Within rev-vdW-DF2, atomic Cl on the Mo(110) surface (1.8 Cl atoms/nm², most stable site) is found to have a vibrational frequency of Cl in the fixed host (lowest of three modes) of 139 cm⁻¹, a vibrational frequency of Cl in the fixed host (middle of three modes) of 145 cm⁻¹ and a vibrational frequency of Cl in the fixed host (highest of three modes) of 242 cm⁻¹.